DFT results

BN (F-43m), slip by 1/2[1-10] on (111), in the glide set | PBEsol on r²SCAN geometries (remark: not checked against measurements; the true top may lie between two points) | γus (normal and lateral relaxation) 3596 mJ/m²